{"formula": "Ba5Al5Pb", "sg": "P-6m2", "case": "relaxed using the r2SCAN functional", "xc": "r²SCAN + SOC + Boltzmann transport with a constant relaxation time", "remark": "the same calculation in r2SCAN missed its lab check on Hall coefficients for a constant mean free path", "ordinary weak-field Hall coefficient at 295 K (negative if electron-like) (field along a) [×10⁻¹⁰ m³/C]": 8.88, "ordinary weak-field Hall coefficient at 295 K (negative if electron-like) (field along c) [×10⁻¹⁰ m³/C]": -15.9, "ordinary weak-field Hall coefficient at 295 K (negative if electron-like) (averaged over directions) [×10⁻¹⁰ m³/C]": 0.626}
{"formula": "amorphous SiO2 with a surface OH density of 4.1 nm⁻²", "case": "band of the Hf-Cl stretch of Cl bonded to Hf (mixed with the torsion of OH bonded to Si; one mode per cell) at the reacting site after the step O-H* + HfCl4 → O-HfCl3* + HCl, 1.5 nm² per periodic cell", "xc": "rev-vdW-DF2", "remark": "not checked against measurements; one small patch, and a learned potential made the glass; the product may have lower forms", "infrared intensity (per cell, field normal to the surface) [km/mol]": 19}
{"formula": "silicon", "case": "complex formed by a substitutional In impurity and a native Si interstitial, charge 0, spin 1/2, about Cs symmetry, nucleus: In with 5 Si at 2.44 to 2.79 Å, part of the defect, 2.52 Å from the atom with the most spin", "xc": "HSE", "remark": "probably depends on the cell's size; the isotropic part lacks core polarization", "principal ¹¹⁵In hyperfine value (smallest in size) [MHz]": 13.4, "principal ¹¹⁵In hyperfine value (middle in size) [MHz]": 15.1, "principal ¹¹⁵In hyperfine value (largest in size) [MHz]": 66.4}
{"formula": "the reaction Ru(tmm)(CO)3* → Ru(tmm)(CO)2* + CO* on Ru(10-15)", "case": "tmm: trimethylenemethane", "xc": "rev-vdW-DF2", "remark": "this method puts whole depositions too far uphill", "reaction energy (each species adsorbed separately) [eV]": -1.01}
{"formula": "V_O near the SiO2/Si0.75Ge0.25(001) interface, Si0.75Ge0.25 strained to Si", "case": "5.7 Å into the amorphous SiO2 from interface 1, total charge 0, reaction: Si-Si + H2O → Si-OH + H-Si", "xc": "r²SCAN+rVV10", "remark": "one path at one site in one model; not checked against measurements", "forward barrier [eV]": 1.41, "reverse barrier [eV]": 3.11, "reaction energy (final less initial state) [eV]": -1.70}
{"formula": "baddeleyite-type hafnia", "case": "Be atom occupying a Hf lattice site, spin magnetic moments of 1 and 0 μB in charge states -1 and -2, respectively", "xc": "r²SCAN", "remark": "it has rearranged away from the named sites; one charge is never the lowest (negative U); such values missed their lab check", "effective phonon energy (charge -1, along the -1/-2 configuration coordinate) [meV]": 24, "relaxation energy (charge -2, from the geometry of charge -1) [eV]": 1.20, "Huang Rhys factor (charge -2, from the geometry of charge -1)": 33, "effective phonon energy (charge -2, along the -1/-2 configuration coordinate) [meV]": 31, "emission width at 0 K (electron capture at charge -1) [eV]": 0.57}
{"formula": "adsorbed Mo 2-mer on clean rutile-type TiO2(110)", "case": "lowest-energy geometry found, no chemical reaction with the support", "xc": "HSE06+D3(BJ)//r²SCAN+rVV10", "remark": "the same calculation in r2SCAN+rVV10 missed its lab check; the program warned about an electronic state; depends on the slab's thickness", "binding energy per atom against isolated adatoms (positive if bound) [eV]": 0.90, "energy to detach one atom as an isolated adatom [eV]": 1.80, "binding energy per atom against free atoms (positive if bound) [eV]": 3.13}
{"formula": "InGaZnO4 in a low-density amorphous state at 5.24 g/cm³", "case": "In atom (neighbours O at 2.09, 2.12, 2.12, 2.29 and 2.34 Å; nearest metal Zn at 3.10 Å; 2.35 Å from the defect) at an O vacancy (charge +1; the missing O was bonded to 2 In, 1 Ga and 1 Zn; nearest metals Ga at 1.8 Å, Zn at 2.3 Å, In at 2.4 Å, In at 3.1 Å and Ga at 3.7 Å)", "xc": "LAK on r²SCAN geometries", "remark": "a learned potential made the glass; this form is never the stable one in HSE06", "net s spin on the atom (in its PAW sphere) [electrons]": 0.005, "net p spin on the atom (in its PAW sphere) [electrons]": 0.000, "net d spin on the atom (in its PAW sphere) [electrons]": 0.001}
{"formula": "amorphous Si3N4 film surface with NH2 and NH site densities of 4.3 and 4.3 nm⁻², respectively", "case": "reaction N-H* + Ru(EtCp)(dmpd) → N-Ru(EtCp)* + Hdmpd (Ru(EtCp)(dmpd) = (2,4-dimethylpentadienyl)(ethylcyclopentadienyl)ruthenium) at a full inhibitor layer of butanal (bound by butanal → C4H8O*; 0.9 per nm²), lateral cell area 1.16 nm², under 10 Pa of gas", "xc": "transition-state theory on rev-vdW-DF2//r²SCAN+rVV10", "remark": "not checked against measurements; crowded by its periodic images; from a constrained structure, not a true saddle; its edge-sharing tetrahedra may be unusually reactive; one patch of a glass that a learned potential made; the slab has a lower form; with estimated vibrations", "Arrhenius activation energy of the reaction from the adsorbed state (250 °C) [eV]": 1.49, "log10 of the rate constant of the reaction from the adsorbed state in s⁻¹ (250 °C)": 0.0}
{"formula": "a 4-atom Ir cluster on bare GaN(10-10)", "case": "unreacted with the surface", "xc": "rev-vdW-DF2", "remark": "the same calculation in r2SCAN+rVV10 missed its lab check; a larger cell may hold a lower, longer shape; the flat form isn't level", "energy of the heaped or upright form less the flat-lying form [eV]": 0.42}
{"formula": "an isolated pair of neutral H and K atoms", "case": "lowest electronic state found, positive if the K end is positive", "xc": "scalar-relativistic r²SCAN", "dipole moment (0.6 Å apart) [D]": 2.52, "dipole moment (0.7 Å apart) [D]": 0.94, "dipole moment (0.8 Å apart) [D]": 1.54, "dipole moment (0.9 Å apart) [D]": 1.35, "dipole moment (1 Å apart) [D]": 1.67, "dipole moment (1.1 Å apart) [D]": 2.39}
{"formula": "SiGe (F-43m) with 6.25% of the Ge atoms replaced by Sn (1.5×10²¹ cm⁻³)", "case": "long-range-ordered alloy, regularly spaced neutral dopants, constrained to the pristine r2SCAN cell", "xc": "r²SCAN", "remark": "not checked against measurements", "mean linear lattice strain if the cell were freed [%]": 0.518, "linear lattice strain per dopant density [Å³]": 3.54, "calculated change in the band gap from the dopants' lattice strain alone [eV]": 0.024}